We ran RPA@r2SCAN on cadmium cyanamide (CdCN2) [R-3m, #166] (remark: doubtful: it includes the strain energy of another functional's geometry) and found that its formation energy from the elements is 0.11 eV/atom.